Computed values

We ran r²SCAN+rVV10 on the beryllium aluminum selenide BeAl2Se4 in I-4 and found that its E_f is -1.0 eV per atom.

We ran rSCAN on the strontium calcium oxide Sr2CaO3 in P-3m1 and found that its E_f is -3.1 eV per atom.

When ilmenite cadmium metastannate in R-3 is calculated with r²SCAN+rVV10, the E_f is -1.7 eV per atom.

When ScPtPdIn intermetallic in F-43m is calculated with HSE06, the E_f is -1.1 eV per atom.

We ran TM on Au2AgSn intermetallic in I-4m2 and found that its E_f is -0.1 eV per atom.

We ran PET-OMAD-S (machine-learned potential) on the cesium gallium hydride CsGaH4 in F-43m and found that its E_f is -0.2 eV per atom.

We ran r²SCAN on Ag2AuTlTiSe4 in P-42m and found that its E_f is -0.5 eV per atom.

When the lanthanum iridium boride LaIr3B2 in P6/mmm is calculated with HSE06 (remark: doubtful: it relaxed to a cell whose proportions differ from the given one's by over 8%), the E_f is -0.8 eV per atom.

We ran PBEsol on Ti2WAl intermetallic in P4/mmm and found that its E_f is -0.3 eV per atom.

We ran r²SCAN on HfZrW2Ge2 in I4mm and found that its E_f is -0.5 eV per atom.

We ran PET-MAD-S 1.6 (machine-learned potential) on the rubidium lutetium scandium sulfide Rb2LuScS4 in P-3m1 and found that its E_f is -2.1 eV per atom.

When the lanthanum yttrium niobium oxide LaYNb2O8 in I-4 is calculated with LAK (remark: doubtful: it includes the strain energy of another functional's geometry), the E_f is -3.4 eV per atom.